Within HSE06, the point defect Au_Se (4-fold site) in monoclinic Bi₂Se₃O₁₀ (No. 15) (1/6 substitution) (remark: doubtful: it includes the strain energy of another functional's geometry) is found to have a substitution energy of 7.5 eV.

Within HSE06, the point defect Nb_W (site 2 of 2) in triclinic W₃HfC₄ (No. 2) (1/12 substitution) (remark: doubtful: it includes the strain energy of another functional's geometry) is found to have a substitution energy of -2.3 eV.

Al substituting for Hg in HgSbTeI (Cm) (1 in 6) was studied in GGA-PBEsol (remark: doubtful: it relaxed to a cell whose proportions differ from the given one's by over 8%), where its substitution energy equals 0.3 eV.

The point defect S_Cl (next to 1 Mg and 2 Mn) in a sheet of MnMg₂Cl₆ (1/18 substitution) was studied in r²SCAN, where its substitution energy equals 2.3 eV.